Computed values

Au2AgZn4 (R-3m, rhombohedral) by r2SCAN+SOC → V/N 16.5 Å^3/atom